First-principles data

r²SCAN run on Mg6Cu16Si7-type Hf6Ni16Ge7 finished: K0 = 199 GPa
r²SCAN run on Ti8FeCu3 (P4/mmm) finished: K0 = 139 GPa